AlVO₄ (space group Cmcm), temperature: 300, mass of: Al, mass: 88.9 / Boltzmann equation in the hybrid HSE06, with Al's mass set to 88.9 / average lattice thermal conductivity at 300 K from the Boltzmann transport equation (HSE06, mass of one element changed) 14.82 W/m·K / largest principal value of the HSE06 BTE lattice thermal conductivity tensor at 300 K after mass substitution on one element 17.59 W/m·K / lattice thermal conductivity along the least conductive direction at 300 K (BTE, HSE06, atomic mass of one element changed) 12.28 W/m·K / κph along the most conductive direction divided by κph along the least conductive at 300 K (Peierls–Boltzmann equation, HSE06, one element's mass artificially changed) 1.43 / mean lattice thermal conductivity κl at 300 K from HSE06 Boltzmann transport, with all elements monoisotopic and one assigned a different mass 14.83 W/m·K / mean frequency-normalised phonon broadening at 300 K from HSE06 Boltzmann transport with one element's atomic mass artificially changed 1.40 %